According to PET-OMat-S+D3(BJ) (machine-learned potential), the (11-20) face of wurtzite aluminium arsenide (P63mc) (film 8.0 angstroms in thickness) has a surface energy of 0.88 J m⁻². At the SevenNet-0 (machine-learned potential) level, the (11-20) face of rhombohedral elemental bismuth (film 6.9 angstroms in thickness) shows a surface energy of 0.28 J m⁻². As measured, Bi (phase not stated) has a mean surface energy of 0.5 J/m² (513 K). At the DFT-LDA level, the (110) surface of HInO2 (Pmn21) (13.6 Å film) (remark: doubtful: it includes the strain energy of another functional's geometry) shows a surface energy of 1.13 J m⁻². At the DFT (PBEsol) level, the (001) surface of rock-salt ScSb (Fm-3m) (5.9 Å film) (remark: doubtful: it includes the strain energy of another functional's geometry) shows a surface energy of 0.65 J m⁻². At the PET-MAD-S 1.6 (machine-learned potential) level, the (100) surface of rutile MgF2 (P42/mnm) (9.3 Å film) shows a surface energy of 0.87 J m⁻². According to DFT (PBEsol), the (100) face of Hf4PdCd (C2/m) (film 17.8 angstroms in thickness) (remark: doubtful: it includes the strain energy of another functional's geometry) has a surface energy of 3.01 J m⁻². According to DFT (PBEsol), the (001) face of rock-salt yttrium monoantimonide (film 9.2 angstroms in thickness) has a surface energy of 0.65 J m⁻². According to DFT-LDA, the (111) face of face-centered cubic nickel (film 17.8 angstroms in thickness) has a surface energy of 2.49 J m⁻². In the lab, Ni (Fm-3m) shows a mean surface energy of 2.28 J/m² (solid-vapor surface). At the PET-OMat-S (machine-learned potential) level, the (11-20) face of GaInAsSb (R3m) (film 4.4 angstroms in thickness) shows a surface energy of 0.27 J m⁻². At the MACE-MPA-0 (machine-learned potential) level, the (110) face of VFe (Pm-3m) (film 8.0 angstroms in thickness) shows a surface energy of 2.36 J m⁻². According to PET-OMat-S (machine-learned potential), the (11-20) surface of NbSiC2 (R3m) (4.8 Å film) has a surface energy of 1.77 J m⁻². At the DFT (PBE) level, the (001) face of C49 titanium disilicide (film 8.9 angstroms in thickness) (remark: doubtful: it includes the strain energy of another functional's geometry) shows a surface energy of 1.63 J m⁻². According to PET-MAD-S 1.6 (machine-learned potential), the (001) face of CoSbS (cobalt sulfoantimonide) (Pbca) (film 17.3 angstroms in thickness) has a surface energy of 0.91 J m⁻². According to SevenNet-0 (machine-learned potential), the (100) surface of PtCuAl4 (I422) (9.2 Å film) has a surface energy of 1.04 J m⁻². According to r2SCAN meta-GGA, the (11-20) face of AlCu (P-6m2) (film 5.5 angstroms in thickness) (remark: doubtful: the k-mesh, or the interpolation on it, may be too coarse) has a surface energy of 1.28 J m⁻². According to DFT (PBE), the (010) surface of NaLiH4N2 (Fdd2) (6.3 Å film) (remark: doubtful: it includes the strain energy of another functional's geometry) has a surface energy of 0.17 J m⁻². At the PET-OMAD-S (machine-learned potential) level, the (11-20) face of In2PSb (R3m) (film 6.6 angstroms in thickness) shows a surface energy of 0.49 J m⁻². According to DFT-LDA, the (11-20) face of Ti2PtNiGe2 (R3m) (film 8.1 angstroms in thickness) (remark: doubtful: it includes the strain energy of another functional's geometry) has a surface energy of 2.33 J m⁻². According to DFT-LDA, the (100) face of ZrLiSiAs (P4/nmm) (film 5.4 angstroms in thickness) (remark: doubtful: it includes the strain energy of another functional's geometry) has a surface energy of 1.98 J m⁻². At the RPBE level, the (110) face of rutile-type silicon(IV) oxide (film 6.0 angstroms in thickness) (remark: doubtful: it includes the strain energy of another functional's geometry) shows a surface energy of 0.54 J m⁻². As measured, SiO2 (amorphous) has a mean surface energy of 0.27 J/m² (surface enthalpy). According to MACE-MPA-0 (machine-learned potential), the (010) face of TiMoPt2Ni2 (Cm) (film 4.1 angstroms in thickness) has a surface energy of 2.11 J m⁻². At the DFT (PBEsol) level, the (11-20) face of AgCuAl (P3m1) (film 7.0 angstroms in thickness) shows a surface energy of 1.21 J m⁻². According to DFT-LDA, the (10-10) face of NiAs-type SnCu (film 14.3 angstroms in thickness) has a surface energy of 1.24 J m⁻². At the PET-OMat-S (machine-learned potential) level, the (11-20) face of CrZnTe2 (R-3m) (film 5.9 angstroms in thickness) (remark: not the ground state) shows a surface energy of 0.49 J m⁻². According to DFT (PBEsol), the (001) face of orthorhombic nickel monosilicide (Pnma) (film 5.6 angstroms in thickness) (remark: doubtful: it includes the strain energy of another functional's geometry) has a surface energy of 2.10 J m⁻². According to PET-OMat-S (machine-learned potential), the (11-20) face of MgZnO2 (P3m1) (film 9.8 angstroms in thickness) has a surface energy of 1.13 J m⁻². According to rev-vdW-DF2, the (100) face of tetragonal strontium titanium trioxide (film 5.5 angstroms in thickness) (remark: doubtful: it includes the strain energy of another functional's geometry) has a surface energy of 1.19 J m⁻². According to r2SCAN meta-GGA, the (001) surface of MoSi2-type Hf2Cu (I4/mmm) (16.8 Å film) (remark: doubtful: it includes the strain energy of another functional's geometry) has a surface energy of 2.82 J m⁻². At the r2SCAN meta-GGA level, the (11-20) face of InGaPAs (P3m1) (film 6.1 angstroms in thickness) (remark: doubtful: it includes the strain energy of another functional's geometry) shows a surface energy of 0.58 J m⁻². According to PET-MAD-S 1.6 (machine-learned potential), the (100) face of LiAg3Cl4 (C2/m) (film 19.1 angstroms in thickness) has a surface energy of 0.38 J m⁻². At the DFT (PBEsol) level, the (100) face of Sc2In2AlN5 (C2/m) (film 4.6 angstroms in thickness) shows a surface energy of 2.46 J m⁻². According to MACE-MPA-0 (machine-learned potential), the (010) face of AuCuSn8 (C222) (film 11.6 angstroms in thickness) has a surface energy of 0.32 J m⁻².